Computed values

formula  space group  case  functional  remark  result
reaction Ni(iPr-amd)2* + H* → Ni(iPr-amd)* + HiPr-amd* on Al-terminated NiAl(100)  -  HiPr-amd: N,N'-diisopropylacetamidine, iPr-amd: N,N'-diisopropylacetamidinate  harmonic transition-state theory on rev-vdW-DF2  this method missed its lab check on barriers; the path may rise further; only an estimate, as no saddle converged  log10(k_rev/s⁻¹) at 300 °C, per site at unit coverages -29.6
α-Al2O3  R-3c  Hf_Al–O_i pair, charge -1, C1 symmetry, local vibrational mode: the highest of 3  HSE06 at r2SCAN's lattice  its lab check passed, but had no case like this  harmonic vibrational frequency (80-site supercell, single k-point) 994 cm⁻¹
wurtzite AlN  P63mc  Li_Al–Si_Al pair, charge 0, C1 symmetry, local vibrational mode: the highest of 2, mainly a stretch of N-Si  r²SCAN  may lie within the host's longitudinal optical band  mode kinetic energy fraction on N at 1.71 Å from the defect's Si 0.59; mode kinetic energy fraction on the defect Si 0.20
InGaZnO4  P2/m  Rh_Ga, Ga and Zn ordered in rows, charge -1, spin 1/2, about Cs symmetry, nucleus: Ga with 5 O at 1.87 to 2.15 Å, 5.51 Å from the atom with the most spin  HSE06  rough, as it's sensitive to the k-mesh; the isotropic part lacks core polarization  isotropic hyperfine parameter a(⁶⁹Ga) 5.82 MHz; anisotropic part (A∥ − a_iso)/2 of the ⁶⁹Ga hyperfine interaction 0.46 MHz
AuAl2  Fm-3m  Mn on Au's site, rich limits set by the pure elements or spontaneous vacancies, ignoring other compounds  optB86b-vdW on r2SCAN geometries  not checked against measurements  dissolution energy of Mn from bulk Mn (Au-rich) 1.90 eV; dissolution energy of Mn from bulk Mn (Al-rich) 0.58 eV
wurtzite GaN  P63mc  Fe_Ga–O_N pair, lowest-energy structure taken separately for each charge  HSE06  not checked against measurements  relaxation volume in charge state 0 2.7 Å^3; rate of change of formation energy with (001) in-plane biaxial tensile strain at charge 0 -68 meV/%; lowest slope of formation energy vs. tensile strain among defect orientations, uniaxial stress along [100], charge 0 -25 meV/%; strain sensitivity of the defect formation energy under [100] uniaxial tensile stress, signed maximum over orientations (q = 0) -22 meV/%
cubic Y2O3  Ia-3  Hf_Y–O_i pair, 0 charge state, spin-1/2, at the Y site with 6 O neighbors at an average distance of 2.28 Å, near-C1 symmetry  HSE06  this charge is never the stable one  integrated spin density summed over all Hf sites -0.01 electrons; integrated spin density summed over all O sites 1.01 electrons; integrated spin density summed over all Y sites 0.00 electrons
Co_2/m-ZrO2(-111) (clean surface)  -  lowest-energy geometry found, no chemical reaction with the support  PBEsol  the same calculation in r2SCAN+rVV10 missed its lab check; rests on an intact structure that is metastable against reacting with the surface  island binding energy per atom with respect to well-separated adatoms (> 0 if bound) 1.03 eV; energy to remove one atom from the cluster as an isolated adatom 2.06 eV
clean (010) surface of β-Ga2O3  -  surface Ga atom (bonded to 5 O; 1.7 Å below the adsorbate-free surface's top heavy atom) beside reacted SiHMe3 (split into C3H9Si (on O) and H (on Ga)), surface concentration Γ = 0.73 nm⁻²  r2SCAN on r2SCAN+rVV10 geometries  the surface is metastable, as it has a lower form; other products may be lower  ground-state QTAIM charge of Ga 1.93 e; net Bader charge of the core-ionized gallium atom, core-hole charge included 2.32 e
amorphous In-Ga-Zn oxide (In:Ga:Zn = 2:3:1)  -  O atom (of a hydroxyl; neighbours Ga at 1.94 Å (which has 5 O), Zn at 2.04 Å (6 O); H at 0.981 Å; 0.98 Å from the defect) at interstitial H (charge -1; as a hydroxyl; nearest metals Ga at 2.4 Å, Zn at 2.6 Å, In at 2.8 Å, Ga at 3.0 Å and Ga at 3.1 Å)  r²SCAN  not checked against measurements; a learned potential made the glass; metals trap two of the electrons, and in HSE06 such forms are almost never as stable as charge +1; includes a lasting rearrangement of the glass; without the cell's charged background, about 0.2 eV higher per unit of positive charge; with the core hole its sign may differ  O 1s XPS binding energy shift (initial-state approximation) referenced to the mean of all O sites in the defect-free film 0.04 eV; O 1s BE shift (initial state only, same atom, defective minus pristine) 0.61 eV
ZrSiO4 with an amorphous structure  -  one Ne atom, at one cell's bottleneck, in a ring of 2 Zr, 3 Si and 5 O atoms, centred 1.86 Å from the nearest atom of the undisturbed glass, closest contact Ne to O 2.29 Å, at the transition state  r2SCAN+rVV10  a learned potential made the glass  Bader charge on Ne -0.04 e; Δr_max of the host atoms 0.48 Å; deformation energy of the glass 0.49 eV
third intermediate in the aqueous cleavage of the Si-O bond of SiF3-OGa(OH)2(H2O) (a cluster model of a silicate of Ga) by F⁻  -  3 further explicit waters, etchant at 1 mol/L, associative path; at this point: adduct  ωB97M-V/SMD//B3LYP-D4  -  Wiberg bond index (WBI) for the Si-O bond to the departing group 0.46; IAO charge on the central Si atom 1.99 e; partial charge on the leaving oxygen from intrinsic atomic orbital analysis -0.83 e
Ta2N  P-31m  S hopping between interstitial positions, resting configuration: S substituting for N, displaced N atom pushed off its site, maximum-diffusivity direction within the (001) plane, P_S2 = 1 bar, dilute solution assumed, no compound formed  RPBE + harmonic transition-state theory on rescaled r2SCAN geometries and vibrations  not checked against measurements; the lowest interstitial has a host atom off its site, which may take a high barrier to reach; in the undisturbed crystal it would dissolve less, bind to vacancies more strongly and perhaps move faster; one saddle of the network is mostly a move of host atoms, with an assumed prefactor; reaching this path from the most stable site may cost more  log10 P (permeability in atoms/m/s, T = 100 °C) -39.8; log10 P (permeability in atoms/m/s, T = 400 °C) -14.5; log10 P (permeability in atoms/m/s, T = 800 °C) -2.7
aqueous W-O scission with HCl as the etching species (WO2(OH)-OWO2OH cluster for WO3)  -  pathway with the new ligand coordinating to the metal first, 3 additional explicit waters, preformed etchant complex at 1 mol/L  ωB97M-V/SMD//B3LYP-D4  this method missed its lab check; the metal has fewer neighbors than in many solids, so may react far more easily than its film; the metal may hold too few waters; ωB97M-V's barriers on metals are below measured ones; forms with a further bridge, which can be much lower, were left out  effective activation Gibbs energy at 25 °C (maximum rise above the lowest preceding minimum, reactants included) 46.7 kJ mol⁻¹; log10 of the Eyring rate constant per bond (s⁻¹) at 25 °C and 1 M preassociated etchant 4.6
SiH2I2* scission to SiHI2* + H* on Si-terminated IrSi (011) (axis convention b < a < c) precovered by 19.1 Ir nm⁻²  -  cell cross-section 1.57 nm^2  harmonic transition-state theory on r2SCAN+rVV10//rev-vdW-DF2  the same calculation in rev-vdW-DF2 missed its lab check on clean surfaces' barriers; the saddle has no imaginary mode on a rigid slab; the surface itself rearranges  log10 of the reaction probability per incident gas molecule at 300 °C 0.0
gaseous TeMe(SiH3)  -  name: methyl(silyl)tellurium  binary-encounter-Bethe (BEB) theory on G0W0 levels//ωB97X-D3(BJ)  not checked against measurements  ⟨σ_ion v⟩ for Maxwellian electrons at kT_e = 2 eV 9.2e-16 m³/s; ⟨σ_ion v⟩ for Maxwellian electrons at kT_e = 3 eV 5.6e-15 m³/s; ⟨σ_ion v⟩ for Maxwellian electrons at kT_e = 5 eV 2.9e-14 m³/s; ⟨σ_ion v⟩ for Maxwellian electrons at kT_e = 10 eV 1.2e-13 m³/s
amorphous In-Ga oxide (In:Ga = 3:1)  -  O atom (neighbours Ga at 1.97 Å (which has 5 O), In at 2.24 Å (4 O), In at 2.24 Å (6 O), In at 2.28 Å (5 O); 2.61 Å from the defect) at an O vacancy (charge 0; the missing O was bonded to 3 In and 1 Ga; nearest metals In at 1.7 Å, In at 2.0 Å, Ga at 2.4 Å, In at 2.7 Å and In at 3.6 Å), 1 eV broadening, energy scale calibrated to ZnO's measured peak  LAK with a full core hole on r2SCAN geometries  not checked against measurements; a learned potential made the glass  O K-edge absorption cross section at the 1st of 2 peaks 1.26 Mb; O K-edge XAS peak cross-section (peak 2 of 2) 0.53 Mb
P on a Si site at the Si-terminated CoSi2(111)/bcc Ta(110) coincidence interface  -  solute coverage 1 atom per 1.22 nm², 5:8 coincidence cell, 24.7° rotation, Ta strained 0.5% and -1.5%  PBEsol  not checked against measurements; an idealized interface, with no sites tried inside the Ta  E_seg at the most stable segregation site, relative to a substitutional site in bulk CoSi2 (negative if bound) -0.56 eV
ordered Ga0.875Al0.125As  F-43m  Mo_i, atomically ordered alloy  HSE06  a lower state may be missing; unreliable, as a larger cell changes the relaxation energy greatly; this method missed its lab check on levels  E_rel (h⁺ capture at q = 0) 0.16 eV; average phonon energy for hole capture in charge state 0 24 meV
adsorbate-free Cu(111)  -  Si atom (bonded to 3 H and N, and to 2 Cu of the surface) of intact adsorbed SiH3(NMe2), surface concentration Γ = 1.14 nm⁻²  r2SCAN+rVV10  -  minimum bond distance r_min(Si–H) 1.49 Å; longest Si-H bond distance 1.67 Å; bond length d(Si-N) 1.79 Å; adsorbate–substrate bond distance d(Si–Cu) 2.32 Å; height along the surface normal, measured from the adsorbate-free slab's topmost heavy atom 2.0 Å
TiSi2O6 with an amorphous structure  -  one CH4 molecule, at one cell's bottleneck, in a ring of 2 Ti, 5 Si and 7 O atoms, centred 1.8 Å from the nearest atom of the undisturbed glass, closest contact H to O 1.99 Å, at the transition state  r2SCAN+rVV10  a learned potential made the glass; bonds of the glass change; a lower path may be missing  13th highest harmonic vibrational wavenumber of the guest in the rigid glass 270 cm⁻¹; 14th highest harmonic vibrational wavenumber of the guest in the rigid glass 180 cm⁻¹
ordered Hf0.5Zr0.5O2  Pc  Sc_Hf–H_i pair, net magnetization 1 μB (q = +1), 0 μB (q = 0), metastable geometry for q = +1  HSE06  the host also self-traps holes; such barriers missed their lab check, and real ones can be far lower  hole capture barrier Eb (classical, CCD, initial charge state q = 0) 0.09 eV
Mo  Im-3m  randomly placed Ga atoms on Mo sites, 3.0 per 100 lattice sites  PBEsol  -  DOS at EF 0.56 states/(eV atom)
F⁻ attack with NH4⁺ on the Ge-Ge bond of Ge(GeH3)2(OH)-GeH3 in aqueous solution (germanium cluster model)  -  with 3 extra waters treated explicitly, 1 mol L⁻¹ preassembled etchant, direct pathway involving no adduct  ωB97M-V/C-PCM//B3LYP-D4  this method missed its lab check  Gibbs free energy of association of the separated reactants into the reactant complex at 25 °C 34.0 kJ mol⁻¹; relative Gibbs energy ΔG of the intermediate (bond cleaved, incoming group bound to the central atom, 25 °C, separated reactants as zero) 113.7 kJ mol⁻¹; relative free energy of the second transition structure (H transfer) at 25 °C, with the sum of the isolated reactants set to zero 129.5 kJ mol⁻¹; free energy of the product complex with respect to the isolated reactants at 25 °C 37.7 kJ mol⁻¹
Hf(CH3O)I3 + CH3OH → Hf(CH3O)2I2 + HI (gas-phase protonolysis)  -  -  ωB97X-D3(BJ)  -  molar reaction entropy ΔrS at T = 298 K and p = 1 bar -3.2 J/(mol K); ΔZPVE from reactants to products -13.1 kJ mol⁻¹
Ru  P63/mmc  W randomly substituted for Ru, 6.2 defects per 100 lattice sites, static lattice, directionally averaged  r2SCAN + Kubo-Greenwood on PBEsol geometries  -  electrical resistivity in the T → 0 limit 9.8 μΩ cm; ratio of residual resistivity ρ0 to defect content 1.6 μΩ cm per % of sites
amorphous In-Ga oxide (In:Ga = 1:5)  -  Ga atom (bonded to 4 O; 3.15 Å from the defect) at an O vacancy with two H 3.9 and 4.1 Å away (charge 0; as two H on metals; the missing O was bonded to 3 Ga; the metals nearest to the vacant site are Ga at 2.1 Å, Ga at 2.1 Å, Ga at 2.8 Å, Ga at 2.9 Å and Ga at 2.9 Å)  r²SCAN  such values missed their lab check; a learned potential made the glass; includes a lasting rearrangement of the glass  ⁷¹Ga C_Q -16.8 MHz; quadrupole asymmetry parameter η 0.32
the reaction Si3H8* → SiH3SiH2* + SiH3* on Co/Si-terminated CoSi(100) precovered with 3.4 CO per nm²  -  1.17 nm² cell  harmonic transition-state theory on RPBE//rev-vdW-DF2  it may split as it lands; the barrier may be too low, as DFT didn't follow the whole path  log10 of the forward rate constant in s⁻¹ at 200 °C 6.8; log10 of the forward rate constant in s⁻¹ at 300 °C 7.9; log10 of the forward rate constant in s⁻¹ at 400 °C 8.6
In-Ga-Zn oxide (amorphous, 1:4:1 metal atomic ratio)  -  O atom (bonded to 2 In, 1 Ga and 1 Zn; 3.42 Å from the defect) at an O vacancy (charge 0; the missing O was bonded to 2 Ga; nearest metals Ga at 1.7 Å, Ga at 1.7 Å, Zn at 2.7 Å, Ga at 2.9 Å and Zn at 3.1 Å)  LAK on r2SCAN geometries  such values missed their lab check; a learned potential made the glass  ¹⁷O quadrupole coupling C_Q (eQV_zz/h) -3.13 MHz
amorphous ternary oxide containing indium and zinc in a mole ratio of 1 to 2  -  O atom (bonded to 2 In and 2 Zn; 2.84 Å from the defect) at an O vacancy with one H 2.4 Å away (charge -1; as H on metal; the missing O was bonded to 2 In and 2 Zn; the metals nearest to the vacant site are In at 1.8 Å, Zn at 2.2 Å, In at 2.4 Å, Zn at 2.4 Å and Zn at 3.5 Å)  r²SCAN  not checked against measurements; a learned potential made the glass; it may ionize in a larger cell; metals trap two of the electrons, and in HSE06 such forms are almost never as stable as charge +1; without the cell's charged background, about 0.2 eV higher per unit of positive charge; with the core hole its sign may differ  O 1s XPS binding energy shift (initial-state approximation) referenced to the mean of all O sites in the defect-free film -0.20 eV; O 1s BE shift (initial state only, same atom, defective minus pristine) -0.01 eV
initially bare W(110), after adsorbing 1.2 N per nm²  -  removal of one surface atom as W(g), 0.85 nm² cell  RPBE//r2SCAN+rVV10  not checked against measurements; an upper bound  energy cost of removal at the easiest site found, with any ligands abstracted from the surface 8.67 eV
dimerized (100) face of Si0.5Ge0.5, each dimer carrying OH on its silicon atom and H on its germanium atom, with the OH groups zigzagging from side to side along the row  -  C atom (in C8H26N4Sn; bonded to 3 H and N; one of 8 alike) of reacted Sn(NMe2)4 (turned into C8H26N4Sn (with H2 from the slab, on Ge)), surface concentration Γ = 0.82 nm⁻²  PBEsol ΔSCF on r2SCAN+rVV10 geometries  its lab check passed, but had no case like this; one random arrangement of the alloy; other products may be lower  C 1s core-level binding energy (CLBE, from the surface's pre-adsorption vacuum level, aligned to one measured peak) 290.00 eV